Computed values

The reaction N2H4(g) → N2H3* + H* (dissociative adsorption; N2H3 goes to the Ga atom and H to the N atom) at two top atoms that face each other across a trough (bare Ga and bare N) on clean (101̄0)-oriented GaN surface (1.32 nm² cell) was studied in r²SCAN+rVV10, where its d(N–Ga) at the TS (bond formed) equals 2.06 Å, its d(H–N) at the TS (bond formed) equals 1.37 Å, its transition-state interatomic distance of the N–H bond broken in the reaction equals 1.28 Å and its νi(TS), lower bound equals 1148 cm⁻¹.